When an Au atom occupying a Hf lattice site in monoclinic HfO2 (charge -2, spin 1/2, about C1 symmetry, nucleus: O with 2 Hf at 1.98 to 2.10 Å and 1 Au at 2.06 Å, 2.06 Å from the atom with the most spin) is calculated with hybrid DFT (HSE06), the isotropic ¹⁷O hyperfine coupling a is -60.5 MHz, the axial ¹⁷O hyperfine coupling b (A∥ = a + 2b) is -15.4 MHz, the quadrupole coupling eQVzz/h of ¹⁷O is -3.95 MHz, the field-gradient asymmetry η is 0.37, the net spin on the atom (in its Voronoi cell) is 0.093 electrons and the net s spin on the atom (in its PAW sphere) is 0.007 electrons.
We ran r2SCAN on HSE06 geometries on C on Al's site next to a vacancy of Al in alpha-Al2O3 in R-3c (charge +2, spin 2, about C1 symmetry, nucleus: O with 4 Al at 1.87 to 2.00 Å, 4.9 Å from the atom with the most spin) (remark: the ground state is unsure; in a test radical the isotropic part was over 25% off the all-electron value) and found that its isotropic ¹⁷O hyperfine coupling a is -8.38 MHz and its axial ¹⁷O hyperfine coupling b (A∥ = a + 2b) is -6.47 MHz.
When a La atom occupying a Hf lattice site in monoclinic HfZrO4 in Pc (polar orthorhombic phase, Hf and Zr in alternate (001) planes, charge +1, spin 1, about C1 symmetry, nucleus: O with 1 O at 2.08 Å, 2 Hf at 2.20 to 2.26 Å and 2 Zr at 2.21 to 2.32 Å, 6.37 Å from the atom with the most spin) is calculated with PBEsol on HSE06 geometries (remark: a lower, rearranged state exists; the defect's images may have set the spin's place), the isotropic ¹⁷O hyperfine coupling a is -22.8 MHz, the axial ¹⁷O hyperfine coupling b (A∥ = a + 2b) is -27.5 MHz, the quadrupole coupling eQVzz/h of ¹⁷O is -5.06 MHz and the net spin on the atom (in its Voronoi cell) is 0.348 electrons.
When a Si monovacancy in quartz (SiO2) in P3221 (charge -3, spin 1/2, about C1 symmetry, nucleus: O with 1 Si at 1.61 Å, with the most spin) is calculated with hybrid DFT (HSE06) (remark: HSE06, which gave the structure, may spread the hole too far), the isotropic ¹⁷O hyperfine coupling a is -70.5 MHz, the axial ¹⁷O hyperfine coupling b (A∥ = a + 2b) is -104 MHz, the quadrupole coupling eQVzz/h of ¹⁷O is -11.1 MHz, the field-gradient asymmetry η is 0.61, the net spin on the atom (in its Voronoi cell) is 0.683 electrons and the net s spin on the atom (in its PAW sphere) is 0.013 electrons.